Q: What does LDA give for Ti₃Ta₃Al₂C₄ [P3m1]?
A: The density of states N(E) averaged over approximately E_F ± 0.4 eV is 0.371 states/eV per atom.

Q: What does PBEsol give for Cd substituting for Al in TiNb4AlC2 [P-6m2] (1 in 4) (remark: doubtful: the cells may differ in a second way, such as a distortion that only some of them made, so their differences needn't come from the stated change)?
A: The length of lattice vector a is 3.079 angstrom, the unit-cell edge length c is 14.32 angstrom and the relative change in mean atomic volume is 1.165 %.

Q: What does PBEsol give for the (101) face of PdPb₂ [I4/mcm] (8.9 Å film)?
A: The surface energy σ is 0.65 J m⁻².

Task: estimate the PBE result for TaNb3 [Fm-3m].
Answer: ρ 10.52 g/cm^3, mean NN distance 2.867 angstrom, length of lattice vector a 6.620 angstrom, Nb–neighbour distance averaged over the 8 closest atoms 2.867 angstrom and Ta–neighbour distance averaged over the 8 closest atoms 2.867 angstrom